Calculations on Rb$_2$LiLuCl$_6$ (R$\bar{3}$m) with MACE-MPA-0 (machine-learned potential) yield an E$_{form}$ of -2.22 eV/atom.
Calculations on normal spinel magnesium orthostannate with DFT (LDA) yield an E$_{form}$ of -2.59 eV/atom.
With PW91, we obtain for Sr$_2$GaVO$_6$ (P4/mmm) (remark: doubtful: it includes the strain energy of another functional's geometry) an E$_{form}$ of -2.49 eV/atom.
Calculations on TiWO$_5$ (Amm2) with DFT (LDA) yield an E$_{form}$ of -2.79 eV/atom.
Calculations on NaCuH$_2$O$_2$ (Pm) with DFT (PBEsol) yield an E$_{form}$ of -0.95 eV/atom.
Calculations on ruthenium sesquioxide (C2/c) with DFT (r2SCAN) (remark: doubtful: it includes the strain energy of another functional's geometry) yield an E$_{form}$ of -0.95 eV/atom.
Calculations on ZrSi$_3$O$_8$ (C222) with DFT (PBE) (remark: doubtful: it includes the strain energy of another functional's geometry) yield an E$_{form}$ of -2.57 eV/atom.
With DFT (PBEsol), we obtain for NbW3S7Se (P3m1) (remark: doubtful: it includes the strain energy of another functional's geometry) an E$_{form}$ of -0.89 eV/atom.
With vdW-DF2, we obtain for IrRhCo2 (R-3m) an E$_{form}$ of 0.07 eV/atom.
With PET-OMat-S (machine-learned potential), we obtain for PbPTe$_3$ (P2$_1$/c) an E$_{form}$ of -0.12 eV/atom.
Calculations on Sc3InAlN5 (Cm) with DFT (r2SCAN) yield an E$_{form}$ of -1.53 eV/atom.
Calculations on Bi$_5$Sb$_3$ (R3m) with MACE-MPA-0 (machine-learned potential) yield an E$_{form}$ of -0.01 eV/atom.
Calculations on Sc6BiSb (P-6m2) with DFT (PBE) yield an E$_{form}$ of -0.41 eV/atom.
Calculations on BaSiCO (P3m1) with SevenNet-l3i5 (machine-learned potential) yield an E$_{form}$ of 0.16 eV/atom.
Calculations on Co2Ni (P4/nmm) with optB86b-vdW yield an E$_{form}$ of 0.00 eV/atom.
With PET-OMat-S (machine-learned potential), we obtain for NbTa (P4/mmm) an E$_{form}$ of 0.17 eV/atom.
Calculations on Na$_2$TaNbO$_6$ (Pm) with SevenNet-l3i5 (machine-learned potential) yield an E$_{form}$ of -2.52 eV/atom.
Calculations on CaRu$_2$Ge$_2$ (I4/mmm) with DFT (PBE) yield an E$_{form}$ of -0.49 eV/atom.
With PBE+U, we obtain for Gd$_2$Rh$_9$B$_4$C$_2$ (P6/mmm) an E$_{form}$ of -0.41 eV/atom.
With DFT (LDA), we obtain for Mg2GeSnO6 (Cc) (remark: doubtful: it includes the strain energy of another functional's geometry) an E$_{form}$ of -2.28 eV/atom.
With revPBE, we obtain for InAl$_2$N$_3$ (P3m1) (remark: doubtful: it includes the strain energy of another functional's geometry) an E$_{form}$ of -0.64 eV/atom.
With BLYP, we obtain for ScGa2AlO6 (R3) (remark: doubtful: it includes the strain energy of another functional's geometry) an E$_{form}$ of -2.59 eV/atom.
Calculations on InGa$_6$AlN$_8$ (P$\bar{4}$2m) with DFT (LDA) (remark: doubtful: it includes the strain energy of another functional's geometry) yield an E$_{form}$ of -0.74 eV/atom.
With PET-OMat-S (machine-learned potential), we obtain for Nd$_2$NiSi$_3$ (P$\bar{6}$m2) an E$_{form}$ of -0.70 eV/atom.